Computed values

Within ωB97X-D3(BJ), the transition state for the gas-phase silylation reaction ScCl3 + Si2Cl6 → Sc(SiCl3)Cl2 + SiCl4 (singlet PES) is found to have a Mayer bond order of the extra scandium–silicon bond connecting the two reactant fragments of 0.13 and a sum of Hirshfeld charges on the atoms of the first reactant of -0.18 e.